Formula; Symmetry; Functional; Result
TiRu2Ni; P4/mmm; r²SCAN; "elastic constant C13 218.2 GPa; elastic constant C33 299.5 GPa; elastic constant C44 158.7 GPa; Poisson's ratio (Hill average) 0.314; longitudinal speed of sound in a polycrystal 6.337 km/s; transverse speed of sound in a polycrystal 3.299 km/s"
Gd₂Rh₃Al; R-3m; GGA-PBEsol; "elastic constant C13 99.66 GPa; elastic constant C33 245.4 GPa; elastic constant C44 29.06 GPa; largest spin moment on one atom 6.936 μB; Poisson's ratio (Hill average) 0.337; longitudinal speed of sound in a polycrystal 4.484 km/s"